First-principles data

Formula	Space group	System	Theory	Remark	Result
trigonal InSiO3	P-31m, trigonal	-	HSE06	-	computed smallest direct gap 4.373 eV
hexagonal NaGeSb(10-10) surface	P63mc, hexagonal	7.0 Å thick layer	HSE06	-	computed smallest direct gap 1.132 eV
monoclinic KAuBr3(100) surface	C2/m, monoclinic	16.2 Å thick layer	HISS	-	computed smallest direct gap 1.399 eV
rhombohedral KNaHg2Br6(11-20) surface	R-3, rhombohedral	14.2 Å thick layer	r2SCAN	-	computed smallest direct gap 2.931 eV
monoclinic In2Ga2STe5(010) surface	Cm, monoclinic	6.2 Å thick layer	optPBE-vdW	doubtful: the cells may differ in a second way, such as a distortion that only some of them made, so their differences needn't come from the stated change	computed smallest direct gap 1.206 eV
monoclinic ordered LiBr0.5I0.5	Cm, monoclinic	-	HSE06	-	computed smallest direct gap 5.308 eV
monoclinic In2GaP2Sb(010) surface	Cm, monoclinic	6.3 Å thick layer	optB88-vdW	-	computed smallest direct gap 0.837 eV
hexagonal MgPbSSe	P-6m2, hexagonal	-	GW (G0W0@PBEsol)	-	computed smallest direct gap 1.345 eV
rhombohedral LaTlSSe(11-20) surface	R3m, rhombohedral	10.7 Å thick layer	r2SCAN	-	computed smallest direct gap 2.021 eV
monoclinic BaSI	C2/m, monoclinic	-	HSEsol+SOC	-	computed smallest direct gap 2.722 eV; hole effective mass mh* harmonically averaged over directions 1.738 m_0
orthorhombic ordered In0.5Ga0.5Se	Imm2, orthorhombic	2D sheet, 2 ML	HSE06+D3	-	computed smallest direct gap 2.070 eV
trigonal Cd6SSe5(10-10) surface	P31m, trigonal	12.8 Å thick layer	HSE06	-	computed smallest direct gap 2.219 eV